Calculated properties

Q: What does r2SCAN+rVV10//rev-vdW-DF2 give for the conversion of adsorbed CCC(CH3)CO and adsorbed oxygen into adsorbed CCC(CH2)CO and adsorbed OH on Ru(10-15) (remark: not checked against measurements)?
A: The reaction energy at infinite separation of the adsorbed species is 0.34 eV.